Task: estimate the HSE06 result for tetragonal Ag2BaSe2 (I41/amd).
Answer: calculated minimum direct energy gap 2.83 eV